Simulation summary

bulk solid CuBr [F-43m], etch reaction CuBr(s) + 2 PMe3(g) → CuBr(PMe3)2(g) by HSE06-D3(BJ)//r2SCAN+rVV10 (remark: only r2SCAN+rVV10 has a lab check's verdict) -> energy change of the overall reaction per etched atom -0.59 eV
monoclinic ZrO2 [P21/c], Cl on O's site next to Sc on Zr's site, charge -1, spin 1/2, on the O site with 3 Zr at a mean 2.09 Å, about C1 symmetry, nucleus: Zr with 7 O at 2.05 to 2.30 Å, 3.29 Å from the atom with the most spin by PBEsol on HSE06 geometries (remark: hardly checked against measurements for such a metal; the orbital term is left out, and may be large; the isotropic part lacks core polarization) -> ⁹¹Zr anisotropic hyperfine coupling constant b (A∥ = a + 2b) -1.11 MHz
oxygen vacancy near the SiO$_{2}$/Si(001) interface, 0.0 Å into the Si from interface 1, total charge 0, reaction: Si-Si + NH3 → Si-NH2 + H-Si by HISS (remark: one path at one site in one model; the bonds that change differ from those named; may include a change elsewhere in the stack; not checked against measurements) -> E$_{IS}$ relative to neutral site + NH$_{3}$(g) -0.11 eV, energy of the final state with respect to the neutral site plus free NH$_{3}$ 0.40 eV
β-Ga$_{2}$O$_{3}$ [C2/m], C-Si pair ($\mathrm{C_{O}}$–$\mathrm{Si_{Ga}}$), charge 0, at a 3-fold site of O and a 4-fold site of Ga, C1 symmetry, local vibrational mode: the highest of 4, shared by the defect's C and Si by HSE06 at r2SCAN's lattice (remark: its lab check passed, but had no case like this) -> wave number within the harmonic approximation 991 1/cm
wurtzite GaN [P63mc], In on Ga's site next to interstitial N, net spin 1 μB at charge 0 and 0 μB at charge -1 by HSE (remark: the pair isn't bound at some charges; such barriers missed their lab check, and real ones can be far lower) -> classical electron-capture energy barrier from the crossing of the configuration-coordinate curves, initial charge 0 0.03 eV, E$_{b}$ (Marcus), electron capture, q = 0 0.03 eV, classical h⁺ capture barrier (CCD curve crossing, q$_{initial}$ = -1) 1.51 eV, Marcus barrier for valence-band hole capture by the -1 charge state 0.94 eV
amorphous gallium zinc oxide with an atomic Ga:Zn ratio of 1:1, O atom (bonded to 1 Ga and 2 Zn; 2.81 Å from the defect) at interstitial H (charge -1; as a hydroxyl; nearest metals Zn at 2.4 Å, Zn at 2.4 Å, Zn at 2.5 Å, Zn at 2.6 Å and Ga at 2.7 Å) by HSE06 on r2SCAN geometries (remark: such values missed their lab check; a learned potential made the glass; metals trap two of the electrons; includes a lasting rearrangement of the glass) -> oxygen-17 quadrupolar coupling C_Q 5.12 MHz
HfZrO4 [Pc], Al on Hf's site next to Ti on Hf's site, polar orthorhombic phase, Hf and Zr in alternate (001) planes, charge 0, spin 1/2, about C1 symmetry, nucleus: Ti with 7 O at 1.84 to 2.71 Å, part of the defect, 2.71 Å from the atom with the most spin by HSE (remark: a lower, rearranged state exists) -> atomic spin population (Voronoi partitioning) -0.005 electrons, p-orbital spin population in the atom's PAW sphere -0.001 electrons, atomic d spin population ρ$_{d}$ (PAW sphere) -0.005 electrons
Zn$_{2}$SnO$_{4}$ (P$_{4122}$) doped with 1.5×10^21 cm^-3 Cl on O sites (3.12% substitution), periodic array of neutral dopants, site beside 3 Zn and 1 Sn, at the undoped r2SCAN lattice, site symmetry 1 by r²SCAN (remark: the same calculation in HSE06 missed its lab check) -> spin-orbit-induced relative change in m*$_{opt}$ of the undoped host at equivalent rigid-band electron doping 0.0 %
α-cristobalite SiO2(101) with 4.9 single silanols per nm², band of the O-H stretch of hydrogen-bonded OH bonded to Si (one mode per cell) at the reacting site after the step O-HfCl3* + H2O2 → O-HfCl2(OOH)* + HCl (earlier: HfCl4 binds at O-H and loses Cl as HCl), 1.6 nm² cell by GGA-PBEsol (remark: not checked against measurements; the product may have lower forms; rough, from few k-points) -> per-cell infrared absorption intensity summed over x and y in the surface plane 1500 km/mol
ruthenium silicide (RuSi) [Pm$\bar{3}$m], sheared along [100] on (001), cell otherwise free to relax by r²SCAN -> stiffness of the softest long-wavelength acoustic mode at a shear strain of 10.5% 68.2 GPa
hydroxylated α-Al$_{2}$O$_{3}$(0001) surface with 15.3 bridging OH groups per nm², F atom (bonded to 2 Al of the surface) of reacted PF5 (split into F4HOP (with OH from the slab, with no bond to the surface) and F (on Al)), surface coverage 0.73 nm⁻² by r2SCAN ΔSCF on r2SCAN+rVV10 geometries (remark: not checked against measurements; other products may be lower) -> ΔBE F 1s vs. gaseous PF$_{5}$ reference averaged over 5 F atoms bonded to P -5.33 eV, ΔE$_{IS}$(F 1s) relative to F bonded to P in gaseous PF$_{5}$, averaged over 5 such F atoms -3.56 eV, final-state component of the F 1s core-level shift (CLS) vs. F bonded to P in gas-phase PF$_{5}$, mean of 5 such atoms -1.77 eV
first transition state in the aqueous cleavage of the Si-B bond of SiF3-BH3⁻ (a cluster model of boron-doped silicon) by HF, 3 further explicit waters, etchant at 1 mol/L, associative path; at this point: Si-F forms and H transfer by ωB97M-V/SMD//B3LYP-D4 -> Wiberg index of the scissile Si–B bond to the leaving group 0.97, IAO atomic charge at the Si centre 1.73 e, IAO atomic charge on the departing B atom -0.83 e, Wiberg bond index of the forming Si–F bond 0.27